Computed values

crystal; space group; system; method; surface energy [J/m2]
Ti2TaO2N; Pm; (001) surface; DFT-r2SCAN; 1.76
ZnSnP2; #166; (0001)-oriented surface; r2SCAN+rVV10; 0.23
Nb2WC3; #189; (30-32)-oriented surface; DFT-r2SCAN; 2.78
Hf2ON2; #15; (11-1)-oriented surface; DFT-r2SCAN; 1.65